r2SCAN+rVV10 predicts that rhombohedral NaGe3SbTe5 in R3m has a density of 5.84 g/cm³, an energy above competing phases of 30 meV/atom and a cohesive energy of 3.09 eV/atom. r2SCAN+rVV10 predicts that monoclinic AgMgGaTe3 in Cm has a density of 5.17 g/cm³, an energy above competing phases of 31 meV/atom and a cohesive energy of 3.10 eV/atom. DFT-PBEsol gives tetragonal YTaCo4B4 in P4/mmm a density of 8.78 g/cm³, an energy above competing phases of 35 meV/atom and a states at Fermi level of 0.57 per eV per atom. DFT-r2SCAN gives Fe3GaSi2 in P4/mmm a density of 7.65 g/cm³, a cohesive energy of 4.51 eV/atom and a states at Fermi level of 0.386 per eV per atom.